DFT results

compound & case & functional & remark & electric quadrupole coupling constant C_Q of the O-17 nucleus [MHz] \\
\hline
am-InGaZnO$_{4}$ & O atom (bonded to 2 In and 2 Ga; 2.76 Å from the defect) at an O vacancy (charge 0; the missing O was bonded to 1 In, 1 Ga and 1 Zn; nearest metals Ga at 1.8 Å, In at 2.1 Å, Zn at 2.4 Å, Ga at 2.8 Å and Ga at 3.2 Å) & HSE06 on r²SCAN geometries & such values missed their lab check; a learned potential made the glass; it may ionize in a larger cell & 2.88 \\